Q: What does r2SCAN give for ScInSe2 (R-3m)?
A: The total magnetic moment per atom is 0.0 μB/atom.

Q: What does AMSET without the carriers' screening of phonons (r²SCAN's bands fitted to HSE06's, with spin-orbit coupling) give for Mg2ZnS3 (Cc, no. 9)?
A: The fraction of hole scattering due to polar phonons in the pure crystal at 600 K is 88 %, the best-to-worst-axis S²σ ratio at 600 K from AMSET, at the hole concentration that maximises the best-axis S²σ is 1.2, the peak thermoelectric power factor (PF) for holes along the most favorable axis calculated with AMSET at 600 K is 10.9 μW/(cm K²), the AMSET electrical conductivity at 600 K for a hole concentration of 10¹⁹ cm⁻³ is 5 S/cm and the μ_p from AMSET at 600 K and 10¹⁹ holes/cm³ is 3 cm2/V·s.

Q: What does AMSET without the carriers' screening of phonons (r²SCAN's bands fitted to HSE06's, with spin-orbit coupling) give for HgBeS2 (I-42d)?
A: The AMSET-calculated electron mobility μ_e at 600 K is 31 cm2/V·s, the maximum n-type power factor at 600 K (AMSET) is 2.6 μW/(cm K²), the S (AMSET, n_e = 10¹⁹ cm⁻³, T = 600 K) is -219 uV/K, the maximum n-type thermoelectric figure of merit at 600 K for an assumed κ_L is 0.13, the electron drift mobility along the second-best axis at T = 600 K from AMSET is 34 cm2/V·s and the Fröhlich scattering rate for electrons in the pristine material at 600 K is 191.0 per ps.

Q: What does r2SCAN give for Cs2AgNbSe4 (Fddd)?
A: The aa component of the lattice thermal conductivity tensor at 300 K (BTE with r2SCAN force constants) is 0.55 W m⁻¹ K⁻¹, the phonon thermal conductivity along b at 300 K from r²SCAN Boltzmann transport calculations is 0.25 W m⁻¹ K⁻¹, the lattice thermal conductivity along the c axis at 300 K (BTE, r2SCAN) is 0.23 W m⁻¹ K⁻¹, the phonon mean free path at which the normalized cumulative κ_L reaches 0.5 (BTE with r2SCAN, T = 300 K) is 4.9 nm, the isotropic average of the lattice thermal conductivity tensor at 300 K without isotopic disorder (phonon Boltzmann equation, r2SCAN meta-GGA) is 0.34 W m⁻¹ K⁻¹ and the proportion of heat-carrying phonon scattering due to four-phonon interactions in an r2SCAN BTE calculation at 300 K is 23.6 %.